Calculated properties

r²SCAN run on tetragonal Ag4In (I4/m) finished: EFG tensor eigenvalue Vzz for Ag = 1.20 ×10²¹ V/m², EFG asymmetry (Ag) = 0.52, EFG tensor eigenvalue Vzz for In = 1.54 ×10²¹ V/m², EFG asymmetry (In) = 0.00, abs(CQ) for In = 28.7 MHz, position of the highest-frequency peak in the indium NQR spectrum = 4.79 MHz
r²SCAN run on rhombohedral Mg3PoO6 (R-3) finished: mean atomic volume = 12 A^3/atom
r²SCAN run on NbIr5 (Cmmm) finished: interband ε2 at 3 eV = 29, interband ε2 at 5 eV = 10
r²SCAN run on monoclinic YZnGa3 (C2) finished: absorption cross section per unit volume of a small sphere in water from 400 to 700 nm = 11 μm²/μm³, absorption cross section per unit volume of a small sphere in water from 700 to 1350 nm = 3.7 μm²/μm³
r2SCAN + spin-orbit coupling run on trigonal CaPtTeO6 (P-31c) finished: energy separation of the spin-split valence bands = 0.00 meV, valence-band spin-splitting strength αv = 0.00 eV Å, conduction-band spin splitting = 0.00 meV, conduction-band spin-splitting coefficient α = 0.00 eV Å
r2SCAN+rVV10 run on rhombohedral K4TlNp3Se8 (R-3m) finished: electron occupation of the 3p subshell per potassium atom = 6.0, K 3p-band center vs. EF (occupied states) = -14.08 eV, electron occupation of the 6s subshell per thallium atom = 1.7, Tl 6s-band center vs. EF (occupied states) = -4.56 eV, electron occupation of the 6p subshell per thallium atom = 1.2, electron occupation of the 6d subshell per neptunium atom = 2.1
r2SCAN + spin-orbit coupling run on tetragonal KNa2PSe4 (P-42_1c) finished: SO split-off energy = 0.20 eV, energy separation of the spin-split valence bands = 4 meV, valence-band spin-splitting strength αv = 0.10 eV Å, conduction-band spin splitting = 0.00 meV
r²SCAN run on cubic Ir2Si (Fm-3m) finished: Fermi-level density of states g(EF) in the presence of SOC = 0.79 per eV per atom, SOC-corrected cohesive energy = 6.32 eV per atom
r²SCAN run on monoclinic Zr6CS3 (P2_1/c) finished: EFG tensor eigenvalue Vzz for C = -0.38 ×10²¹ V/m², EFG asymmetry (C) = 0.72
r²SCAN run on Ca2Pt4InAl3 (P-4m2) finished: spectral extent of optical hyperbolicity = 0.00 eV, mean imaginary dielectric constant ε₂ due to interband transitions at wavelengths of 800 to 2500 nm = 46
r2SCAN+rVV10 run on Na4Y3BiTe8 (R-3m) finished: electron occupation of the 4d subshell per yttrium atom = 1.8, electron occupation of the 6s subshell per bismuth atom = 2.0, centroid of the occupied Bi 6s PDOS (E_VBM = 0) = -10.37 eV, electron occupation of the 6p subshell per bismuth atom = 2.4, electron occupation of the 5s subshell per tellurium atom = 1.8, centroid of the occupied Te 5s PDOS (E_VBM = 0) = -10.13 eV
r2SCAN+rVV10 run on monoclinic Sr6Bi2SbP (P2_1/c) finished: C46 = -1.4 GPa
r²SCAN run on CaPdSb (P-6m2) finished: DOS at the Fermi level = 0.34 per eV per atom
HSE run on orthorhombic KGdCuS3 (Cmcm) finished: calculated smallest direct gap = 0.86 eV
HSE run on triclinic C13H13O5PW (P-1) finished: calculated energy band gap = 3.7 eV
r²SCAN run on orthorhombic Ca3YS4 (Pmmm) finished: reflectivity (450 nm) = 10 %, reflectivity (550 nm) = 6 %, reflectivity (633 nm) = 3 %, reflectivity (650 nm) = 2 %
r2SCAN+rVV10 run on rhombohedral CaYAsSe (R3m) finished: C11 = 125 GPa, C12 = 31.9 GPa, C13 = 38.4 GPa, C33 = 110 GPa, C44 = 50.9 GPa, C14 = 11.4 GPa
r²SCAN run on trigonal MgPd2CuGa2 (P-3m1) finished: reflectivity (450 nm) = 49 %, reflectivity (550 nm) = 49 %, reflectivity (633 nm) = 59 %, reflectivity (650 nm) = 63 %
r2SCAN+rVV10 run on monoclinic Rb3PaU2Se6 (C2/m) finished: Pa–Se nearest-neighbor distance = 2.92 Å, U–Se nearest-neighbor distance = 2.96 Å, Rb–Se nearest-neighbor distance = 3.39 Å
r2SCAN+U run on monoclinic NaMn3V4O12 (C2/m) finished: bare plasma frequency ωpl = 0.82 eV, Fermi-surface rms average of vF = 1.65 ×10⁵ m/s, ρλ = 130 ×10⁻¹⁶ Ω m², smallest intraband plasma frequency = 0.46 eV, maximum plasma frequency = 1.16 eV, best-axis ρλ = 74.3 ×10⁻¹⁶ Ω m²
r²SCAN run on orthorhombic Y2OsB6 (Pbam) finished: bulk modulus = 215 GPa
r²SCAN run on monoclinic ordered Ba1.5Ca0.5Au (C2/m) finished: Ca–Au nearest-neighbor distance = 3.05 Å, Ba–Au nearest-neighbor distance = 3.28 Å
r²SCAN run on tetragonal Cu5ZnAl2 (I4_1/amd) finished: L* = 69, a* coordinate in CIELAB color space = 10, CIELAB yellow-blue coordinate b* = -14, C*ab = 17
r2SCAN+rVV10 run on monoclinic Ag3RuI2Cl6 (C2/m) finished: mean atoms-in-molecules (AIM) charge on Ag = 0.56 e, mean atoms-in-molecules (AIM) charge on Ru = 1.38 e, mean atoms-in-molecules (AIM) charge on I = -0.17 e, mean atoms-in-molecules (AIM) charge on Cl = -0.45 e
r²SCAN run on orthorhombic NbFeSi (Cmcm) finished: ρλ product along the least favorable axis = 23.4 ×10⁻¹⁶ Ω m²
r²SCAN run on NiRh4Ir2Pt2 (C2/m) finished: Ni 3d partial density of states at the Fermi level per eV per Ni atom = 1.22, Rh 4d partial density of states at the Fermi level per eV per Rh atom = 1.16, Ir 5d partial density of states at the Fermi level per eV per Ir atom = 1.27, Pt 5d partial density of states at the Fermi level per eV per Pt atom = 0.69
r²SCAN run on monoclinic MgAl2TeO6 (C2/c) finished: mean atoms-in-molecules (AIM) basin volume for Mg = 4.8 Å³, mean atoms-in-molecules (AIM) basin volume for Al = 3.6 Å³, mean atoms-in-molecules (AIM) basin volume for Te = 14.5 Å³, mean atoms-in-molecules (AIM) basin volume for O = 14.8 Å³
r²SCAN run on rhombohedral Sr3Mg8Zn (R3m) finished: NN Mg–Mg separation = 3.09 Å, Mg–Zn nearest-neighbor distance = 3.15 Å, Sr–Mg nearest-neighbor distance = 3.55 Å
r2SCAN+U+rVV10 run on KHgMnCl5 (C2/c) finished: electron effective mass at 16° from the c axis = 0.55 m₀, electron effective mass me* along the b direction = 0.86 m₀, electron effective mass at 16° from the normal to the bc plane = 0.93 m₀
r²SCAN run on La2MgAl (Imm2) finished: mean atomic volume = 29 A^3/atom
r2SCAN+rVV10 run on rhombohedral KAgSn2I6 (R3) finished: energy above the hull (EAH) = 47 meV/atom, E_coh per atom = 2.64 eV per atom, theoretical density = 4.76 g/cm³, heat of formation with spin-orbit effects included = -0.644 eV per atom
r²SCAN run on tetragonal Cu15Ga (P4/mmm) finished: ε1 at 633 nm = -12, optical dielectric constant (imaginary part, 633 nm) = 7.3